DFT results

## orthorhombic MoReSn2S8 [Pmm2], -0.5% uniaxial strain along [001]
rev-vdW-DF2 results
d_max from Re to its first coordination shell: 2.412 angstrom
strain averaged over the two transverse directions: 0.094 %

## rutile MoO2
LAK results
magnetic moment per atom: 0.67 μB/atom